First-principles data

amorphous InGaZnO<sub>4</sub> (a-InGaZnO<sub>4</sub>), O atom (neighbours Ga at 1.89 Å (which has 3 O), Zn at 1.99 Å (4 O), Zn at 2.01 Å (4 O), Ga at 2.34 Å (5 O); 1.63 Å from the defect) at an O vacancy holding one H (charge -1; as H on metal; the missing O was bonded to 2 Ga and 2 Zn; nearest metals Zn at 2.0 Å, Ga at 2.0 Å, Zn at 2.0 Å, Ga at 2.4 Å and Zn at 3.3 Å) | HSE06 on r²SCAN geometries (remark: such values missed their lab check; a learned potential made the glass; metals trap two of the electrons, and in HSE06 such forms are almost never as stable as charge +1) | ¹⁷O C_Q: 3.61 MHz | EFG asymmetry parameter η: 0.47